Simulation summary

1. pristine Cu(111), surface Cu atom (bonded to 9 Cu, and to C of the adsorbate; 0.1 Å above the adsorbate-free surface's top heavy atom) beside intact adsorbed CF3, coverage 1.14 per nm²: r²SCAN+rVV10 min. Cu-Cu bond distance 2.53 Å, max. Cu-Cu bond distance 2.56 Å, d(Cu–C_ads) 1.97 Å